Calculated properties

* ZrZnGa$_{2}$ in P4/mmm, No. 123: HSE06 hybrid DFT formation energy from the elements -0.55 eV atom⁻¹